Q: What does DFT-HSE06 give for tetragonal IrPdNi₂Ge₂ (P4mm)?
A: The ΔE_f is -0.43 eV per atom.

Task: estimate the DFT-r2SCAN result for AgCu2PSe4 (I-42m).
Answer: ΔE_f -0.19 eV per atom

Task: estimate the MS2 result for cubic Cu₇Ge (Fm-3m).
Answer: ΔE_f -0.03 eV per atom

Q: What does N12 give for trigonal Sc₂AlGaW₂O₁₂ (P-3)?
A: The ΔE_f is -2.46 eV per atom.